Simulation summary

Crystal; Symmetry; Case; Theory; Remark; Result
ordered Sn0.5Si0.5Pb6; R3m, #160; -; PET-OMat-S (machine-learned potential); without LO-TO splitting; maximum zone-center phonon frequency (no LO-TO splitting) 240 cm-1
Hg3BiI3; Pm; -; WC; -; mean atomic volume 39 Å³/atom
Zr6ZnSb2; P-62m, #189; at 3 gigapascals; PBEsol; -; mean atomic volume 21 Å³/atom
Zr2Ag2Tl3Sn; Fmmm; -; SevenNet-0 (machine-learned potential); -; formation energy per atom 0.0 eV per atom
FePdNi; P-6m2, #187; -; r²SCAN; -; "N(E) within ~0.2 eV of E_F 0.762 states/eV per atom; ⟨v_F⟩ 3.743 10⁵ m/s; spin polarization near E_F -67.76 %; Hill-averaged shear modulus G_H 74.24 GPa; Young's modulus (Voigt–Reuss–Hill average) 196.8 GPa; maximum site-projected spin moment 3.174 μ_B"
CsRb2CdF5; Immm, #71; -2.25% (100) biaxial strain; HSE06; -; mean atomic volume 21 Å³/atom
wurtzite ZnTe; P63mc; +1.5% biaxial strain in the (11-20) plane; HSE06; -; out-of-plane strain normal to (11-20) -1.003 %
Ti5Nb; Amm2, #38; -2% uniaxial deformation along [001]; BLYP; -; theoretical band gap 0.0 eV
Cs2TlPO4; Imm2, #44; -; WC; -; mean atomic volume 21 Å³/atom
Al2SSeTe; Cm, #8; using the Ga2SSeTe cell parameters; HSE06; -; theoretical band gap 2.2 eV
Ta6FeP2; P-62m; -; HSE06; -; theoretical band gap 0.0 eV
Ag2CdGeSeTe3; Ama2; -; r²SCAN; -; formation energy per atom -0.2 eV per atom